At the HSE level, La incorporated on the Zr sublattice complexed with F incorporated on the O sublattice (La$_\text{Zr}$–F$_\text{O}$) in zircon-type ZrSiO$_4$ (remark: F_O–La_Zr(-2) has rearranged away from the named sites; the host may rearrange around F_O–La_Zr(-2)) shows a net spin moment (charge -2) of 0 μB.
According to r²SCAN, a (100) slab of Zn$_2$GaO$_2$N (Cmc2$_1$) (ZnO-terminated, with GaN beneath) has a tensile surface stress averaged over directions of -1.1 N/m.
At the r²SCAN level, a (110) slab of BaNpO$_2$(PO$_4$)·H$_2$O (P2$_1$/c) (terminated by OH (out of BaO$_2$PH), with H, H (out of NpO$_3$H), O, OH (out of O$_2$H), O (out of BaO), BaO (out of BaO$_3$H), NpO$_3$ (out of NpO$_3$H), Np, P, BaOP (out of BaO$_2$PH) and O beneath) shows a surface energy of 0.59 J/m2.
At the r²SCAN level, a (10-10) slab of Ir$_2$Al$_5$ (P6$_3$/mmc) (terminated by a half-occupied layer of Al, with Al beneath) shows a tensile surface stress averaged over directions of 2.6 N/m.
At the r²SCAN level, a (100) slab of MgCr$_2$Se$_4$ (Fd-3m) (terminated by a half-occupied layer of Mg, with 2 Se beneath, from the bulk band edges) shows an ionization energy of 5.81 eV.
According to r²SCAN+rVV10 with HSE06 band edges, Li on Zn's site in AgCuZnSiTe4 (I-4) has a transition level above valence band (0/-1) of 0.04 eV and a transition level below conduction band (0/-1) of 0.94 eV.
According to r²SCAN, migration of the N$_\text{O}$–V$_\text{O}$ pair in α-quartz GeO$_2$ (charge state -1) (remark: At the highest saddle the closed shell isn't the lowest electronic state; this method missed its lab check) has a migration barrier (in all three dimensions) of 3.35 eV.
At the r²SCAN level, a (110) slab of Ta$_3$Al$_2$C (P4$_1$32) (terminated by 2 Ta, with 2 Al beneath) shows a tensile surface stress averaged over directions of 1.5 N/m.
According to r²SCAN+rVV10, the (001) surface of Mn3Sb4(N2H4)2(OH)2S8 (P-1) (ending in Sb over S, S, Sb and S) has a theoretical gap at face of 1.14 eV.
According to HSE, a (001) slab of Y$_2$Cu$_2$O$_5$ (Pna2$_1$) (terminated by a half-occupied layer of O, with Cu beneath, from the bulk band edges) has an ionization energy of 6.64 eV.
At the r²SCAN with HSE06 band edges level, Mg incorporated on the Er sublattice (Mg$_\text{Er}$) in K$_3$ErSi$_3$O$_8$(OH)$_2$ (Pnma) (remark: further charges may be stable) shows a unpaired electrons outside 4f shells (charge 0) of 1 and a unpaired electrons outside 4f shells (charge -1) of 0.00.
According to r²SCAN+rVV10, a (001) slab of C$_{13}$H$_{11}$CdCl$_2$NO$_5$ (P2$_1$) (H-terminated, with H and CN beneath, from the bulk band edges) has an ionization energy of 6.52 eV.
At the r²SCAN level, a neutral Mo vacancy (V$_\text{Mo}$) in In$_6$MoO$_{12}$ (R-3) (Mo-rich) shows a defect formation energy of 13.26 eV.
According to r²SCAN, a (11-21) slab of ZrCoGa (P-62m) (CoGa-terminated, with ZrGa$_2$ beneath) has a work function of 4.34 eV.
According to DD-RSH-CAM, an interstitial H atom (H$_\text{i}$) in ordered Ga$_{1.75}$Al$_{0.25}$O$_3$ (P-1) has a transition level above valence band (+1/-1) of 5.50 eV and a transition level below conduction band (+1/-1) of 0.45 eV.
At the r²SCAN level, Si incorporated on the Ga sublattice complexed with Be incorporated on the Ga sublattice (Si$_\text{Ga}$–Be$_\text{Ga}$) in β-Ga$_2$O$_3$ shows a transition level above valence band (+1/0) of 0.05 eV.
At the r²SCAN+U level, a (100) slab of usovite-type Ba$_2$CaCoV$_2$F$_{14}$ (terminated by a half-occupied layer of F, with Ba beneath) shows a moment within spheres of topmost atoms (V) of 1.51 μB and a moment within spheres of topmost atoms (Co) of 2.62 μB.
At the r²SCAN level, chalcopyrite CaGeN$_2$ shows an energy above hull of 7 meV/atom, a cohesive energy of 4.68 eV/atom and a density of 4.45 g/cm³.
According to r²SCAN with HSE06 band edges, an O vacancy (V$_\text{O}$) in Sr$_7$Zr(BO$_3$)$_6$ (R-3) (site 18f at 0.01 0.74 0.8) has a transition level above valence band (+2/+1) of 3.08 eV, a transition level below conduction band (+2/+1) of 2.78 eV, a transition level above valence band (+1/0) of 3.46 eV, a transition level below conduction band (+1/0) of 2.40 eV, a transition level above valence band (0/-1) of 5.36 eV and a transition level below conduction band (0/-1) of 0.50 eV.
At the r²SCAN with HSE06 band edges level, the O self-interstitial (O$_\text{i}$) in AlVO$_4$ (C2/m) shows a zero phonon line (electron capture at charge +1) of 2.19 eV, a relaxation energy (electron capture at charge +1) of 1.18 eV, a mean phonon energy (electron capture at charge +1) of 82 meV, a lower bound on the Huang Rhys factor (electron capture at charge +1) of 14.4, a classical barrier to nonradiative capture (electron capture at charge +1) of 0.21 eV and an emission peak if radiative (electron capture at charge +1) of 1.01 eV.
According to r²SCAN with HSE06 band edges, a B vacancy (V$_\text{B}$) in Ca$_5$(BO$_3$)$_3$F (Cm) (site 2a at 0.35 0 0.68, in the growth that favours it most) has a formation energy with Fermi level in mid gap of 2.43 eV.
According to DD-RSH-CAM, Sb incorporated on the Nb sublattice (Sb$_\text{Nb}$) in rhombohedral LiNbO$_3$ (R3c) has a transition level above valence band (+4/+1) of 1.73 eV, a transition level below conduction band (+4/+1) of 4.48 eV, a transition level above valence band (+1/0) of 1.78 eV, a transition level below conduction band (+1/0) of 4.43 eV, a transition level above valence band (0/-1) of 5.22 eV and a transition level below conduction band (0/-1) of 0.99 eV.
At the RPA+ on HSE06's orbitals level, N migration by the vacancy mechanism in SiC (4H, on Si's site, paired with a vacancy of Si, charge +1) (remark: In r2SCAN a form with the empty site further from the guest, or the host further rearranged, lies up to 0.9 eV below the lowest compact form; In r2SCAN the search met a form with two or more host atoms on other elements' sites, 7.3 eV under the path's top; The program warned of excitonic_instability at the lowest form or on the highest hop, so an electronic state may not be the lowest; At the highest saddle the closed shell isn't the lowest electronic state; In earlier runs, with structures that HSE06 relaxed itself, its barrier was 7.64 eV, so r2SCAN's may not suit this or the later methods; HSE06's gap at that k-point is only 0.31 eV in one structure, and the RPA is unsure at small gaps; The program warned of excitonic_instability and gap_may_close; this method missed its lab check) shows a migration barrier (within the (0 0 1) plane) of 6.62 eV.
According to HSE, Ti incorporated on the Hf sublattice complexed with La incorporated on the Hf sublattice (Ti$_\text{Hf}$–La$_\text{Hf}$) in ordered Hf$_{0.5}$Zr$_{0.5}$O$_2$ (Pc) (an ordered alloy) (remark: the host may rearrange around La_Hf–Ti_Hf(+1); the host may rearrange around La_Hf(+1)) has a binding energy (positive if they attract) (La_Hf(+1) + Ti_Hf(0) → La_Hf–Ti_Hf(+1)) of 0.34 eV.
At the r²SCAN+rVV10 level, a (010) slab of Ge$_2$Te$_2$S (Cmc2$_1$) (Te-terminated, with Ge beneath) shows an outer atoms move out from slab middle (Te) of -0.09 Å.
According to r²SCAN with HSE06 band edges, the O self-interstitial (O$_\text{i}$) in β-Mg$_2$P$_2$O$_7$ (C2/m) has an emission width at 300 K (electron capture at charge -1) of 1.03 eV.
At the r²SCAN level, a random mixed crystal of Sr$_{0.625}$Ca$_{0.375}$SiO$_3$ (P-1) shows a mixing energy of 3.1 meV/atom, an interaction parameter of 0.066 eV per shared site, a density of 3.58 g/cm³ and a volume above Vegard's law of 0.1 %.
According to r²SCAN+U, a (21-34) slab of TiTa$_3$O$_6$ (R-3) (TiTa$_3$O$_6$-terminated, with TiTa$_3$O$_6$ beneath) has a surface energy of 1.51 J/m2.
According to HSE, Mg on Ga's site in orthorhombic LaGaO3 (Pnma) has a transition level above valence band (+1/-1) of 0.55 eV and a transition level below conduction band (+1/-1) of 4.86 eV.
At the r²SCAN level, hole self-trapping in Bi$_4$Cu$_4$S$_9$ (Pnma) (remark: no self-trapped carrier was found) shows a trapping energy of 0.00 eV.
At the r²SCAN with HSE06 band edges level, La on Ba's site in BaTi2O5 (Pnma) (remark: further charges may be stable) shows a zero phonon line (hole capture at charge 0) of 3.99 eV, a relaxation energy (hole capture at charge 0) of 0.75 eV, a mean phonon energy (hole capture at charge 0) of 79 meV, a lower bound on the Huang Rhys factor (hole capture at charge 0) of 9.5, a classical barrier to nonradiative capture (hole capture at charge 0) of 3.49 eV and an emission peak if radiative (hole capture at charge 0) of 3.24 eV.
At the r²SCAN level, a (10-10) slab of ZnO (P6$_3$mc) (Zn$_2$O$_2$-terminated, with Zn$_3$O$_3$ beneath and, on the other side, Zn$_3$O$_3$-terminated, with Zn$_3$O$_3$ beneath) shows a mean surface energy of 1.44 J/m², a filled surface states above valence top of 0.86 eV and a mean tensile surface stress averaged over directions of -0.7 N/m.